monoclinic zirconium titanium oxide ZrTi2O6 (Cm) / r²SCAN / energy of formation: -3.42 eV/atom
tetragonal Be2GeSiN4 (I-4), n-type carriers / HSE06+SOC / Seebeck coefficient at 900 K (doping 1e+18 per cm³): -599 μV/K / Seebeck coefficient at 900 K (doping 1e+19 per cm³): -402 μV/K / Seebeck coefficient at 900 K (doping 1e+20 per cm³): -215 μV/K / Seebeck coefficient at 900 K (doping 1e+21 per cm³): -73 μV/K
monoclinic PtTe2F (C2/m) / r²SCAN+rVV10 / isochoric specific heat at 298 K: 0.202 J/(g K)
monoclinic ordered CaSe0.25S0.75 (P2/c) / r²SCAN (remark: without LO-TO splitting) / top optical phonon: 275 cm-1
PbCl2-type thorium disulphide (Pnma) / r²SCAN / vibrational free energy (50 K): 34 meV/atom / vibrational free energy (100 K): 30 meV/atom / vibrational free energy (200 K): 12 meV/atom / vibrational free energy (298 K): -17 meV/atom / vibrational free energy (600 K): -148 meV/atom / vibrational free energy (1000 K): -380 meV/atom
monoclinic ordered In0.125Ga0.875N (Cm) / r²SCAN / refractive indices for light polarised (along b): 2.375 / refractive indices for light polarised (at θ = 4° from z and φ = 180° from x): 2.376 / refractive indices for light polarised (at θ = 86° from z and φ = 0° from x): 2.410
monoclinic AgSiF5 (C2/c), at T = 300 K / r²SCAN / frequency below which heat is carried (50%): 246 cm-1 / frequency below which heat is carried (90%): 542 cm-1
wurtzite BeO (P63mc) / r²SCAN / specific heat at 300 K: 1.03 J/(g K)